formula; case; method; remark; oxygen-17 quadrupolar coupling C_Q [MHz]
amorphous In-Ga-Zn oxide (In:Ga:Zn = 2:3:1); O atom (bonded to 2 In and 1 Zn at 1.97 to 2.11 Å), defect-free, quenched sample 7; r2SCAN with semicore states; "such values missed their lab check; a learned potential made the glass"; 3.70
a-In-Ga-O (cation ratio In:Ga = 1:1); "O atom (bonded to 1 In and 2 Ga; 2.70 Å from the defect) at an O vacancy holding one H (charge -1; as H on metal; the missing O was bonded to 1 In and 2 Ga; nearest metals Ga at 2.0 Å, Ga at 2.2 Å, In at 2.3 Å, In at 2.8 Å and In at 3.5 Å)"; HSE06 on r2SCAN geometries; "such values missed their lab check; a learned potential made the glass; metals trap two of the electrons, and in HSE06 such forms are almost never as stable as charge +1; includes a lasting rearrangement of the glass"; 5.84
amorphous In-Ga oxide (In:Ga = 1:2); "O atom (bonded to 1 In and 2 Ga; 3.19 Å from the defect) at an O vacancy holding two H (charge 0; as two H on metals; the missing O was bonded to 3 Ga; nearest metals Ga at 1.9 Å, Ga at 2.3 Å, Ga at 2.7 Å, Ga at 3.0 Å and Ga at 3.3 Å)"; HSE06 on r2SCAN geometries; "such values missed their lab check; a learned potential made the glass; includes a lasting rearrangement of the glass"; 6.08
a-Ga-Zn-O (cation ratio Ga:Zn = 5:1); "O atom (bonded to 3 Ga; 2.72 Å from the defect) at an O vacancy (charge 0; the missing O was bonded to 3 Ga; nearest metals Ga at 1.5 Å, Ga at 1.7 Å, Ga at 2.9 Å, Ga at 3.0 Å and Zn at 3.5 Å)"; HSE06 on r2SCAN geometries; "such values missed their lab check; a learned potential made the glass"; 6.48